Simulation summary

3C-SiC (F-43m), Gd on C's site, charge +3, Gd relaxed off the site / HSE06 (partly with r²SCAN force constants) + T-matrix (remark: not checked against measurements; the defect's scattering is probably a little low; a weak resonance can come from the cell's size; from a small supercell, whose images affect the defect strongly) / resonant phonon-scattering frequency: 1.9 THz
diamond cubic Si (Fd-3m), interstitial C, charge +1, 1 unpaired electron / HSE06 (partly with r²SCAN force constants) + T-matrix (remark: not checked against measurements; leaves out scattering by the defect's spin or reorientation; from a small supercell, whose images affect the defect strongly) / resonant phonon-scattering frequency: 2.5 THz
2H-aluminum nitride, As incorporated on the N sublattice (AsN), +1 charge state with 1 unpaired e⁻ / r²SCAN + T-matrix (remark: not checked against measurements; the defect's scattering is probably a little low; a weak resonance can come from the cell's size; leaves out scattering by the defect's spin or reorientation) / resonant phonon-scattering frequency: 3.4 THz
carbon (No. 227), substitutional Au (AuC), charge state -1, 2 unpaired electrons / HSE06 (partly with r²SCAN force constants) + T-matrix (remark: not checked against measurements; leaves out scattering by the defect's spin or reorientation; rough, as its spin state depends on the k-points) / resonant phonon-scattering frequency: 3.2 THz